Simulation summary

crystal  system  method  remark  result
amorphous SiO₂ surface with an OH density of 4.1 nm⁻² and chemisorbed O-MoH(C₅H₅)₂* formed when MoCp2H2 reacts at O-H* and releases H₂  reaction MoH(C5H5)2* + H2 → MoH2(C5H5)2* + H* (with that H on an atom that held the fragment, and then MoC10H12 leaves to the gas), 1.45 nm² supercell  HSE06-D3(BJ)//r2SCAN+rVV10  not checked against measurements; an approximate top, which may be no true saddle; one patch of a glass that a learned potential made; the precursor's own reaction is doubtful; the slab has a lower form  activation barrier from the adsorbed state 1.23 eV; transition-state energy referenced to the reactants at infinite separation 1.07 eV
amorphous InGaZnO₄ with 6.9 OH/nm²  reaction O-H* + MoOCl4 → O-MoOCl3* + HCl, 1.16 nm² supercell  HSE06-D3(BJ)//r2SCAN+rVV10  r2SCAN+rVV10 missed its lab check on barriers; a higher saddle may lie on the way; an unconfirmed saddle; includes a rearrangement of the surface; one patch of a glass that a learned potential made; the adsorbed molecule has a nearly broken bond; the slab has a lower form  activation barrier from the adsorbed state 1.84 eV
4H-SiC(0001) slab with every top-layer silicon atom terminated by one OH group  reaction O-H* + Hf(OtBu)4 → O-Hf(OtBu)3* + tBuOH (Hf(OtBu)4 = tetrakis(tert-butoxo)hafnium), 1.80 nm² supercell  rev-vdW-DF2//r2SCAN+rVV10  r2SCAN+rVV10 missed its lab check on barriers; on the hexagonally stacked one of this polytype's two terraces  activation barrier from the adsorbed state 0.70 eV; transition-state energy referenced to the reactants at infinite separation -0.01 eV
W native oxide, modeled as a-WO₃ with 4.1 OH/nm²  reaction Mo(MeCp)(CO)2(NO) → Mo(MeCp)(CO)(NO)* + CO (Mo(MeCp)(CO)2(NO) = dicarbonyl(methylcyclopentadienyl)(nitrosyl)molybdenum), 1.46 nm² supercell  rev-vdW-DF2//r2SCAN+rVV10  r2SCAN+rVV10 missed its lab check on barriers; a lower path may exist; one patch of a glass that a learned potential made  activation barrier from the adsorbed state 1.40 eV; transition-state energy referenced to the reactants at infinite separation 0.65 eV
TiN(111) terminated by a full O overlayer where the next N plane would sit, with one H per three O  reaction Mo(PhEt)2 → MoC8H10(H)* + C8H10* (addition of the surface's O-H to its PhEt ligand and its Mo, with what it took from the surface in brackets, in which further bonds part too; Mo(PhEt)2 = bis(ethylbenzene)molybdenum), 1.62 nm² supercell  rev-vdW-DF2//r2SCAN+rVV10  r2SCAN+rVV10 missed its lab check on barriers  activation barrier from the adsorbed state 2.07 eV; transition-state energy referenced to the reactants at infinite separation 0.88 eV
amorphous HfO2 with 6.7 OH per nm², carrying the product of Mo(CO)6 → Mo(CO)5* + CO  reaction Mo(CO)5* + H2 → Mo(CO)4(H2)* + CO, 1.19 nm² cell  ωB97M-V//r2SCAN+rVV10  not checked against measurements; one patch of a glass that a learned potential made; the ligand could probably leave far faster unaided  activation barrier from the adsorbed state 1.00 eV; transition-state energy referenced to the reactants at infinite separation 0.87 eV
bare Ru(0001)  reaction Rh(acac)3 → C15H20O6Rh* + H* (by C-H scission; Rh(acac)3 = tris(acetylacetonato)rhodium), 1.57 nm² cell  r2SCAN+rVV10  this method missed its lab check on barriers; crowded by its periodic images; the adsorbed molecule has a nearly broken bond  activation barrier from the adsorbed state 1.07 eV
wurtzite-type CoO(0001) surface with a bridging OH coverage of 5.7 nm⁻² (model of the native oxide of Co)  reaction C4H12NSi* + H2 → C4H13NSi + H* at a full inhibitor layer of bis(dimethylamino)dimethylsilane (bound by SiMe2(NMe2)2 + H* → SiC4H12N* + C2H7N; 2.8 per nm²), 1.40 nm² supercell  r2SCAN+rVV10  this method missed its lab check on layers' densities and losses; a higher saddle may lie on the way  activation barrier from the adsorbed state 2.32 eV; transition-state energy referenced to the reactants at infinite separation 2.27 eV
Si₀.₅Ge₀.₅(100)(2×1) at 1 ML H coverage (one H on each dimer atom)  reaction MoO2Cl2 → MoO2Cl2* (in which the surface's Ge-Si bond parts), 1.22 nm² supercell  optB88-vdW//r2SCAN+rVV10  r2SCAN+rVV10 missed its lab check on barriers; a spin crossing wasn't calculated; one random arrangement of the alloy  activation barrier from the adsorbed state 0.90 eV; transition-state energy referenced to the reactants at infinite separation 0.37 eV
surface product of WF₆ + N-H* → N-WF₅* + HF on a-Si₃N₄ with 4.3 NH₂ and 4.3 NH sites per square nanometer  reaction WF5* + H2 → WHF4* + HF, 1.16 nm² supercell  r2SCAN+rVV10  not checked against measurements; its edge-sharing tetrahedra may be unusually reactive; one patch of a glass that a learned potential made; the precursor's own reaction is doubtful; the slab has a lower form  activation barrier from the adsorbed state 1.23 eV; transition-state energy referenced to the reactants at infinite separation 1.13 eV; E(adsorbed products) − E(separated reactants) 0.86 eV; annealed-surface reaction energy, separated reactants to separated products 1.19 eV; reaction energy for desorption of the gaseous product 0.67 eV
disordered RuO₂ on Ru(0001) with an OH density of 3.8 nm⁻² (ruthenium native-oxide model)  reaction O-H* + CoCp2 → O-Co(C5H5)* + CpH (CoCp2 = bis(cyclopentadienyl)cobalt), 1.57 nm² supercell  rev-vdW-DF2//r2SCAN+rVV10  r2SCAN+rVV10 missed its lab check on barriers; crowded by its periodic images; its electronic state is in doubt; one patch of a glass that a learned potential made; the adsorbed molecule is an ion  activation barrier from the adsorbed state 2.12 eV
amorphous Ta2O5 with 4.7 OH per nm², carrying the product of O-H* + Ru(dmpd)2 → O-Ru(dmpd)* + Hdmpd  reaction Ru(dmpd)* + H2 → RuH* + Hdmpd, 1.27 nm² cell  ωB97M-V//r2SCAN+rVV10  not checked against measurements; one patch of a glass that a learned potential made; the precursor's own reaction is doubtful; the reference surface relaxed to a lower form; the saddle covers only part of the step; the slab has a lower form  activation barrier from the adsorbed state 0.30 eV; transition-state energy referenced to the reactants at infinite separation -0.19 eV